First-principles data

With r²SCAN, we obtain for Hf3MnRu2 (space group P4/mmm) (remark: With all its spins parallel, the crystal lies 28 meV per spin above this order in r2SCAN, which is far more than in the model. So its spins don't follow the model, and none of these values can be relied on) a mean spins with what they induce (Mn) of 1.47 μB.
Calculations on CaTcO4 (space group I41/a) with r²SCAN yield a mean spins with what they induce (Tc) of 1 μB.